{"compound": "CdZn2S3", "space_group": "Cc", "method": "r2SCAN", "average electron effective mass [mₑ]": 0.19}
{"compound": "low-temperature Ag7PS6 argyrodite", "method": "r2SCAN, without spin-orbit coupling, over all directions", "average electron effective mass [mₑ]": 0.24}
{"compound": "Al2InN3", "space_group": "Cmc21", "method": "r2SCAN, without spin-orbit coupling, over all directions", "average electron effective mass [mₑ]": 0.28}
{"compound": "PbCa2O4", "space_group": "Pbam", "method": "r2SCAN+rVV10", "average electron effective mass [mₑ]": 0.40}
{"compound": "ScHo3O6", "space_group": "R-3", "method": "r2SCAN, without spin-orbit coupling, over all directions", "average electron effective mass [mₑ]": 0.55}
{"compound": "Ga2GeTe", "space_group": "I-42d", "method": "r2SCAN+rVV10", "average electron effective mass [mₑ]": 0.06}
{"compound": "Ba8In8O19", "space_group": "Cm", "method": "HSE06 with spin-orbit coupling where it matters, over all directions", "average electron effective mass [mₑ]": 0.53}
{"compound": "YAlO3", "space_group": "Pnma", "method": "HSE06 with spin-orbit coupling where it matters, over all directions", "average electron effective mass [mₑ]": 1.99}
{"compound": "Ti2Ba3O7", "space_group": "I4/mmm", "method": "HSE06 with spin-orbit coupling where it matters, over all directions", "average electron effective mass [mₑ]": 0.66}
{"compound": "stolzite (WPbO4)", "method": "HSE06 with spin-orbit coupling where it matters, over all directions", "average electron effective mass [mₑ]": 1.15}
{"compound": "SnGeO4", "space_group": "I41md", "method": "HSE06 with spin-orbit coupling where it matters", "average electron effective mass [mₑ]": 0.25}
{"compound": "TaInMg2O6", "space_group": "R3", "method": "HSE06 with spin-orbit coupling where it matters, over all directions", "average electron effective mass [mₑ]": 1.19}
{"compound": "melilite-type MgBa2Ge2O7", "method": "r2SCAN+rVV10", "average electron effective mass [mₑ]": 0.42}
{"compound": "Zn2CdMgS4", "space_group": "I-42m", "method": "r2SCAN+rVV10", "average electron effective mass [mₑ]": 0.22}
{"compound": "CsK2ScP2O8", "space_group": "P-3m1", "method": "r2SCAN+rVV10", "average electron effective mass [mₑ]": 1.56}
{"compound": "MgZnO2", "space_group": "P3m1", "method": "HSE06 with spin-orbit coupling where it matters, over all directions", "average electron effective mass [mₑ]": 0.31}